DFT results

Task: estimate the HSEsol result for Ti₆C₃S₂ [C2/m] (-2% biaxial strain in the (100) plane).
Answer: atomic volume 12.3 Å3/atom

Task: estimate the PBEsol result for Ge₄Si₃C [R3m] (+3% biaxial strain in the (11-20) plane).
Answer: atomic volume 19.7 Å3/atom

Task: estimate the r²SCAN result for the Sc-Rh-Pd compound Sc₅RhPd₄ [P4/mmm] (-1% biaxial strain in the (100) plane).
Answer: atomic volume 17.5 Å3/atom

Q: What does PBEsol give for Mo11Cr [Cmmm]?
A: The atomic volume is 15.0 Å3/atom.